| crystal | space group | system | theory | interatomic distance of the most elongated Zr-N neighbor pair at 17.5% applied shear strain [angstrom] | interatomic distance of the most elongated Zr-N neighbor pair at 21% applied shear strain [angstrom] | interatomic distance of the most elongated Zr-N neighbor pair at 24.5% applied shear strain [angstrom] | interatomic distance of the most elongated Zr-N neighbor pair at 28% applied shear strain [angstrom] | interatomic distance of the most elongated Zr-N neighbor pair at 31.5% applied shear strain [angstrom] | interatomic distance of the most elongated Zr-N neighbor pair at 35% applied shear strain [angstrom] |
|---|---|---|---|---|---|---|---|---|---|
| ZrN | Fm-3m | in shear on (001) along [110], other stresses relaxed | r2SCAN | 2.346 | 2.374 | 2.410 | 2.454 | 2.508 | 2.575 |